- KTb(C2O4)(SO4)·H2O (P21/c): r2SCAN+rVV10 magnitude of e²qQ/h at the S site 2.44 MHz, highest S NQR frequency 1.32 MHz
- (NH4)2CrF6 (P-3m1): r2SCAN+U+rVV10 magnitude of e²qQ/h at the Cr site 40.1 MHz, highest Cr NQR frequency 20.1 MHz, principal component of the electric field gradient at the fluorine site 9.40 ×10²¹ V/m², EFG asymmetry (F) 0.36
- Cs2TcOF5 (I4mm): r2SCAN magnitude of e²qQ/h at the Tc site 48.8 MHz, highest Tc NQR frequency 8.13 MHz, principal component of the electric field gradient at the oxygen site 9.72 ×10²¹ V/m², EFG asymmetry (O) 0.75, magnitude of e²qQ/h at the O site 6.02 MHz, highest O NQR frequency 1.66 MHz
- Cs2Li2PaTe4 (cesium lithium protactinium telluride) (C2/m): r2SCAN+rVV10 magnitude of e²qQ/h at the Li site 0.034 MHz, highest Li NQR frequency 0.018 MHz
- Ta2Ru5CuB2 (tantalum ruthenium copper boride) (P4/mbm): r2SCAN magnitude of e²qQ/h at the Cu site 2.14 MHz, highest Cu NQR frequency 1.07 MHz, principal component of the electric field gradient at the boron site 0.30 ×10²¹ V/m², EFG asymmetry (B) 0.60, magnitude of e²qQ/h at the B site 0.295 MHz, highest B NQR frequency 0.156 MHz
- NaCaZnScSi4O12 (C2): r2SCAN magnitude of e²qQ/h at the Ca site 4.59 MHz, highest Ca NQR frequency 0.931 MHz, principal component of the electric field gradient at the zinc site 1.47 ×10²¹ V/m², EFG asymmetry (Zn) 0.01, magnitude of e²qQ/h at the Zn site 4.35 MHz, highest Zn NQR frequency 1.30 MHz
- SrHfO3 (strontium hafnium oxide) (Imma): r2SCAN magnitude of e²qQ/h at the Hf site 307 MHz, highest Hf NQR frequency 62.6 MHz
- Ba4AuBi2As2 (C2/m): r2SCAN+rVV10 magnitude of e²qQ/h at the Bi site 858 MHz, highest Bi NQR frequency 132 MHz, principal component of the electric field gradient at the arsenic site 12.4 ×10²¹ V/m², EFG asymmetry (As) 0.15, magnitude of e²qQ/h at the As site 93.0 MHz, highest As NQR frequency 46.7 MHz
- CuNiPtS4 (copper nickel platinum sulfide) (Imma): r2SCAN magnitude of e²qQ/h at the Ni site 7.92 MHz, highest Ni NQR frequency 3.99 MHz
- Co-Ti-Ga compound Co2TiGa (P4/mmm): r2SCAN magnitude of e²qQ/h at the Ti site 4.80 MHz, highest Ti NQR frequency 1.03 MHz, principal component of the electric field gradient at the gallium site 5.70 ×10²¹ V/m², EFG asymmetry (Ga) 0.00, magnitude of e²qQ/h at the Ga site 23.6 MHz, highest Ga NQR frequency 11.8 MHz
- Cs2BaNpO5 (Immm): r2SCAN+U magnitude of e²qQ/h at the Ba site 89.7 MHz, highest Ba NQR frequency 45.6 MHz
- Sc2Zr (Cmcm): r2SCAN magnitude of e²qQ/h at the Zr site 19.0 MHz, highest Zr NQR frequency 5.62 MHz
- SrCuScS3 (strontium copper scandium sulfide) (P21/m): r2SCAN magnitude of e²qQ/h at the Cu site 6.41 MHz, highest Cu NQR frequency 3.40 MHz, principal component of the electric field gradient at the scandium site -1.19 ×10²¹ V/m², EFG asymmetry (Sc) 0.65, magnitude of e²qQ/h at the Sc site 6.35 MHz, highest Sc NQR frequency 1.30 MHz
- CsBiZn2Br8 (cesium bismuth zinc bromide) (R-3): r2SCAN+rVV10 magnitude of e²qQ/h at the Bi site 2.88 MHz, highest Bi NQR frequency 0.480 MHz, principal component of the electric field gradient at the zinc site -4.47 ×10²¹ V/m², EFG asymmetry (Zn) 0.00, magnitude of e²qQ/h at the Zn site 13.2 MHz, highest Zn NQR frequency 3.96 MHz
- LaCoAl (Pbcm): r2SCAN magnitude of e²qQ/h at the Co site 32.0 MHz, highest Co NQR frequency 6.80 MHz, principal component of the electric field gradient at the aluminum site -2.23 ×10²¹ V/m², EFG asymmetry (Al) 0.17, magnitude of e²qQ/h at the Al site 7.91 MHz, highest Al NQR frequency 2.36 MHz
- Cu-Zn-Al compound Cu6Zn2Al (C2/m): r2SCAN magnitude of e²qQ/h at the Al site 1.63 MHz, highest Al NQR frequency 0.484 MHz